First-principles data

α-cristobalite SiO2(101) with 4.9 F per nm², ligand transfer F* + CH3COOH → CH3COO* + HF, which hands CH3COO to a top Si atom (originally bonded to 3 O and 1 F), 1.63 nm² cell by HSE06-D3(BJ)//r²SCAN+rVV10 (remark: not checked against measurements) => adsorption energy before reaction (negative if bound) -0.48 eV, reaction energy ΔE = E(separated products) − E(separated reactants) 0.44 eV, reaction energy from the separated reactants to the adsorbed products, before desorption -0.02 eV, product desorption energy 0.46 eV